First-principles data

We ran PBEsol on a neutral vacant As site (Va_{As}) (site 3 of 5) in ordered In₀.₈Al₀.₂As (space group Cm) (30-atom supercell) (remark: doubtful) and found that its net spin moment of the cell is 0.000 μB and its largest spin moment on one atom is 0.000 μB. When V substituting for Ti in BaTiO3 (space group Pm-3m) (14.3% V) is calculated with LDA (remark: doubtful: the moment doesn't fit the electron count, so bands are partly filled on this k-mesh), the net spin moment of the cell is 0.739 μB and the largest spin moment on one atom is 0.406 μB. We ran PBE on a Mg-on-Al substitution (Mg_{Al}) in ordered Ga₀.₇₅Al₀.₂₅N (space group Pmc2₁) (sublattice concentration 1/4) (remark: doubtful: the moment doesn't fit the electron count, so bands are partly filled on this k-mesh) and found that its net spin moment of the cell is 0.506 μB and its largest spin moment on one atom is 0.066 μB. We ran PBEsol on a neutral vacant Al site (Va_{Al}) in ordered Al₀.₅Ga₀.₅CuO₂ (space group P3̄m1) (32-atom supercell) and found that its net spin moment of the cell is 3 μB and its largest spin moment on one atom is 0.236 μB. When a neutral H interstitial (Hᵢ) in calcium fluoride (space group I4/mmm) (+1.5% biaxial strain in the (001) plane, 24-atom supercell) is calculated with PBE, the net spin moment of the cell is 1 μB and the largest spin moment on one atom is 0.600 μB. When a neutral Ga vacancy in zinc-blende GaP (space group F-43m) (32-atom cell) is calculated with LDA (remark: doubtful: the moment doesn't fit the electron count, so bands are partly filled on this k-mesh), the net spin moment of the cell is 1.889 μB and the largest spin moment on one atom is 0.125 μB. We ran PBEsol on manganese on the yttrium site in YF₃ (space group #221) (substituted fraction x = 1/8) and found that its net spin moment of the cell is 4 μB and its largest spin moment on one atom is 3.658 μB. We ran LAK on a Sb-on-Se substitution (Sb_{Se}) (site 1 of 3) in SnHfSSe₃ (space group P3m1) (sublattice concentration 1/12) (remark: doubtful: the moment doesn't fit the electron count, so bands are partly filled on this k-mesh) and found that its net spin moment of the cell is 0.556 μB and its largest spin moment on one atom is 0.127 μB. When a Nb-on-Zr substitution (Nb_{Zr}) in zirconium tin sulfide (ZrSnS₄) (space group P3̄m1) (x_Nb = 16.7%) is calculated with PBE+D3(BJ) (remark: doubtful: the moment doesn't fit the electron count, so bands are partly filled on this k-mesh), the net spin moment of the cell is 0.625 μB and the largest spin moment on one atom is 0.265 μB. When Sn at a substitutional site (Sn_{Co}) in face-centered cubic cobalt (sublattice concentration 1/27) is calculated with PW91 (remark: doubtful), the net spin moment of the cell is 40.19 μB. We ran PBE on a neutral N interstitial in wurtzite AlN (space group P63mc) (36-atom cell) and found that its net spin moment of the cell is 1 μB and its largest spin moment on one atom is 0.391 μB. When In substituting for Zn (site 3 of 6) in ZnS (space group Cm) (1 in 18) is calculated with PBE (remark: doubtful: the moment doesn't fit the electron count, so bands are partly filled on this k-mesh), the net spin moment of the cell is 0.875 μB and the largest spin moment on one atom is 0.228 μB. When a F-on-O substitution (F_{O}) (site 2 of 4) in ordered Cd₀.₅Zn₀.₅WO₄ (space group P2) (x_F = 12.5%) is calculated with PBE, the net spin moment of the cell is 0.995 μB and the largest spin moment on one atom is 0.555 μB. When a neutral vacant Ga site (Va_{Ga}) (site 2 of 3) in ordered Ga₀.₅Al₀.₅N (space group Cm) (36-atom supercell) is calculated with PBEsol, the net spin moment of the cell is 3 μB and the largest spin moment on one atom is 0.415 μB. When a Se-on-F substitution (Se_{F}) (site 3 of 3) in Ba₂HF₃ (space group R3m) (sublattice concentration 1/12) is calculated with vdW-DF2, the net spin moment of the cell is 1 μB and the largest spin moment on one atom is 0.484 μB. We ran PBE on a neutral vacant C site (Va_{C}) (next to 3 Si and 1 Ti) in TiSiC₂ (space group P3m1) (36-atom supercell) (remark: doubtful: the moment doesn't fit the electron count, so bands are partly filled on this k-mesh) and found that its net spin moment of the cell is 1.555 μB and its largest spin moment on one atom is 0.509 μB. When a neutral vacant P site (Va_{P}) in aluminum phosphide (space group Imm2) (-1% biaxial strain in the (110) plane, 32-atom supercell) is calculated with rSCAN, the net spin moment of the cell is 1 μB and the largest spin moment on one atom is 0.098 μB. When a Sn-on-Al substitution (Sn_{Al}) (site 2 of 4) in ordered AlSe₀.₇₅S₀.₂₅ (space group P3m1) (sublattice concentration 1/16) is calculated with PBE+D3(BJ) (remark: doubtful), the net spin moment of the cell is 0.109 μB and the largest spin moment on one atom is 0.005 μB. When a Mg-on-Li substitution (Mg_{Li}) in lithium calcium phosphide (LiCaP) (space group P31m) (sublattice concentration 1/9) is calculated with PBEsol (remark: doubtful), the net spin moment of the cell is 0.478 μB and the largest spin moment on one atom is 0.011 μB. When a neutral As-on-In antisite (site 2 of 2) in InGaAs2 (space group R3m) (32-atom cell) is calculated with PBE (remark: doubtful), the net spin moment of the cell is 0.121 μB and the largest spin moment on one atom is 0.015 μB. When a neutral Nb vacancy in ilmenite-type NaNbO3 (space group R-3) (40-atom cell) is calculated with PBE, the net spin moment of the cell is 5 μB and the largest spin moment on one atom is 0.806 μB. When a neutral Si vacancy (site 2 of 4) in SnSi4C5 (space group R3m) (40-atom cell) is calculated with LDA (remark: doubtful), the net spin moment of the cell is 0.178 μB and the largest spin moment on one atom is 0.098 μB. When an In-on-Cd substitution (In_{Cd}) (site 2 of 3) in ordered Cd₀.₅Zn₀.₅Te (space group P3m1) (x_In = 16.7%) is calculated with RPBE (remark: doubtful), the net spin moment of the cell is 0.261 μB and the largest spin moment on one atom is 0.057 μB. When a neutral vacant Ti site (Va_{Ti}) in ordered Zr₀.₅Ti₀.₅S₂ (space group P3̄m1) (24-atom supercell) is calculated with vdW-DF-C09 (remark: doubtful: the moment doesn't fit the electron count, so bands are partly filled on this k-mesh), the net spin moment of the cell is 0.951 μB and the largest spin moment on one atom is 0.147 μB.